DFT results

Calculations on the [Pd(NH2OH)2(H2O)2]²⁺ complex in water (square planar, singlet, ligand bound by 2 amine N, protonated at O on N ×2; ligand, in any protonation state: hydroxylamine) with B3LYP-D4/C-PCM with 12 explicit outer waters yield a mean Pd–N_amine distance of 2.021 Å, an average Pd–Ow bond distance of 2.095 Å, a number of H-bonds donated to outer-shell waters of 8 and a total number of HBs accepted from the outer solvating waters of 2.